rev-vdW-DF2 run on Ta(N(CH3)2)3(NH) adsorbed on N-terminated ε-TaN(10-11) finished: nearest surface N distance from adsorbate Ta = 2.31 Å, shortest Ta_ads–Ta_surf distance = 2.95 Å, nearest surface Ta distance from adsorbate N = 2.11 Å, longest intra-adsorbate Ta-N bond length = 2.20 Å, longest intra-adsorbate C-N bond length = 1.48 Å, carbon–hydrogen bond length in the adsorbate = 1.14 Å